Computed values

hybrid DFT (HSE06) gives MnHf2B2 (space group P4/mbm, no. 127) a density of states N(E) averaged over approximately EF ± 0.4 eV of 0.259 states/eV per atom. MEAM (force field) gives Co8Fe (space group I4/mmm, no. 139) (remark: without LO-TO splitting) a highest Γ-point phonon frequency of 273 1/cm. DFT (PBEsol) gives W6Ta (10-10) (space group R-3, no. 148) (6.8 Å film) a density of states N(E) averaged over approximately EF ± 0.2 eV of 0.907 states/eV per atom. GAM predicts that ZrTi2Te4 (space group C2/m) (remark: doubtful: it includes the strain energy of another functional's geometry) has a ΔEf of -0.26 eV atom⁻¹. HISS predicts that Cu8Pt6CoFe (space group P-1, no. 2) has a calculated energy band gap of 0.00 eV. DFT (PBEsol) gives a F-on-O substitution (FO) in calcium titanate (space group R-3, no. 148) (1 in 24) a calculated largest eigenvalue gap in the neighborhood of the Fermi level of 3.571 eV and a calculated E_LUMO − E_HOMO of 0.043 eV. Experiment gives undoped CaTiO3 (perovskite, Pnma) a band gap of 3.49 eV (commercial sample). DFT (r2SCAN) predicts that a neutral Na vacancy in a sheet of NaAlP2Se6 (40-atom cell) has a height difference Δz between the highest and lowest atoms of 3.442 angstrom, an average outward breathing displacement of the defect's nearest neighbours of -0.046 angstrom and a displacement d_max of the most displaced host atom of 0.057 angstrom. DFT (PBEsol) predicts that AgPd6Mn2 (001) (space group C2/m, no. 12) (7.8 Å film) (remark: not the ground state) has a density of states N(E) averaged over approximately EF ± 0.2 eV of 0.805 states/eV per atom, a spin polarization near EF of -7.63 % and a largest local spin magnetic moment μ_spin of 4.009 Bohr magnetons.